Computed values

With r²SCAN+rVV10 with HSE06 band edges, we obtain for the YPd3 (110)/MoO3 (100) interface (remark: this method failed a lab check: a barrier's change between two metals on one substrate) an n-type barrier height of 0.213 eV and a p-type barrier height of 2.99 eV.

With r²SCAN+rVV10, we obtain for the Pt (111)/Pd (111) interface a work of separation per unit area of 4.04 J/m², a shortest nearest-neighbor distance across the interface of 2.75 angstrom and a junction contact potential of 0.548 eV.